With PBEsol, we obtain for a nanosheet of Sn3Se4S2 (uniaxial ΔL/L_0 = +2% along the in-plane direction orthogonal to a shortest lattice vector) a m_e* of 0.33 m₀.
Calculations on a nanosheet of BiSbS3 with PBEsol yield a VBM depth below vacuum of 6.0 eV.